At the HSE06 level, Cu2 Ni2 Rh1 Ta1 [Imm2, No. 44] shows a volume of 12.3 Å³ per atom. According to PBEsol, As3 Fe2 Ti2 Zr2 [Amm2, No. 38] has a calculated band gap of 0.00 eV.